DFT results

According to r²SCAN+rVV10, the short-circuited TiN(111)/wz-Al0.67Sc0.33N(0001)/TiN(111) heterostructure with each electrode terminated by its Ti plane (8 cation planes thick, ordered alloy with zigzag chains of the rarer cation, rock-salt TiN strained to fit the film, abrupt single-domain model, polarized from bottom to top, with one N vacancy in the layer of cation plane 7 from the bottom, one per 55 Å², neutral cell) (remark: not checked against measurements; the electrode is strained by up to 5.6%) has a vacancy formation energy (relative to N2 at 0 K, uncorrected) of 4.42 eV, a number of electrons that the defect gives the bottom electrode's own atoms (Bader) of 0.11 and a number of electrons that the defect gives the top electrode's own atoms (Bader) of -0.02.
At the RPBE on r²SCAN+rVV10 geometries level, a polar o-phase (Pca21) Hf0.5Zr0.5O2 (111) layer between two grounded Pt (111) contacts (6 cation planes thick, ordered alloy, fcc Pt strained to fit the film, abrupt single-domain model, polarization counted from cubic fluorite, polarized from bottom to top, with one O vacancy just under cation plane 6 from the bottom (by its place in the cubic fluorite), on a site that is threefold in the bulk, one per 45 Å², neutral cell) (remark: not checked against measurements; an electrode reconstructed; the vacancy moved to another sort of site, and these values are for that one) shows a vacancy formation energy (relative to O2 at 0 K, uncorrected) of 2.10 eV.
At the PBEsol with a finer k-mesh on r²SCAN+rVV10 geometries level, a shorted capacitor of polar (Pca21) HfO2 (111) between Ru(0001) electrodes (6 cation planes thick, hcp Ru strained to fit the film, abrupt single-domain model, polarization counted from cubic fluorite, polarized from bottom to top, with one O vacancy just above cation plane 4 from the bottom (by its place in the cubic fluorite), on a site that is threefold in the bulk, one per 45 Å², neutral cell) (remark: not checked against measurements; the defect may be spread over several sites; includes a change in the film far from the defect) shows a vacancy formation energy (relative to O2 at 0 K, uncorrected) of 6.11 eV.
According to LDA on r²SCAN+rVV10 geometries, an orthorhombic (Pca2_1) Hf0.5Zr0.5O2(001) ferroelectric capacitor with Ti-terminated TiN(111) electrodes at zero bias (8 cation planes thick, ordered alloy, rock-salt TiN strained to fit the film, abrupt single-domain model, polarization counted from cubic fluorite, polarized from bottom to top, with one O vacancy between cation planes 2 and 3 from the bottom, on a site that is threefold in the bulk, one per 79 Å², neutral cell) (remark: not checked against measurements; the film became distorted at an interface) has a vacancy formation energy (relative to O2 at 0 K, uncorrected) of 6.79 eV.